4H-silicon carbide (P6$_3$mc), substitutional Pt impurity at the Si site, 4H polytype, hexagonal (h) Si site, charge +2
functional: HSE
remark: from a small supercell, whose images affect the defect strongly
smallest eigenvalue of the on-site force-constant matrix of Pt: 20.4 eV/Å²
intermediate principal value of the onsite force-constant tensor Φ$_{ii}$ of the platinum atom: 20.5 eV/Å²
Pt self-force constant along the stiffest principal axis: 20.5 eV/Å²